Computed values

Crystal & Space group & Functional & Remark & Result \\
\hline
Co$_4$NiPtGa$_6$ & I4/mmm, no. 139 & vdW-DF3-opt2 & - & density of states within about 0.4 eV of the Fermi energy 0.438 states/eV per atom \\
Pb$_3$Ge$_4$ & R$\bar{3}$m, no. 166 & GGA-PBEsol & - & density of states within about 0.4 eV of the Fermi energy 0.186 states/eV per atom; Hill shear modulus 20.37 GPa; VRH Young's modulus 52.83 GPa; elastic modulus C$_{11}$ 73.60 GPa; elastic modulus C$_{12}$ 27.82 GPa; elastic modulus C$_{13}$ 27.23 GPa \\
AlB2-type zirconium diboride & - & PBEsol+SOC & - & density of states within about 0.4 eV of the Fermi energy 0.105 states/eV per atom \\
LuScTiCo$_3$ & C2/m, no. 12 & r2SCAN meta-GGA & doubtful & density of states within about 0.4 eV of the Fermi energy 0.414 states/eV per atom; spin polarisation in the vicinity of the Fermi level 34.61 %; max. atomic spin moment m$_s$ 1.248 Bohr magnetons; mixing energy relative to Sc$_2$TiCo$_3$ and Lu$_2$TiCo$_3$ in the Cmmm structure 7.840 meV atom⁻¹ \\